First-principles data

compound, space group, case, theory, result
orthorhombic Pb₂CdSnTe₄, #66, -, PET-OMat-S (machine-learned potential), volume per atom 33.1 Å³/atom
tetragonal VRuCoAl, #99, using the VRuCoGa cell parameters, AM05, total magnetic moment per atom 0.23 μ_B/atom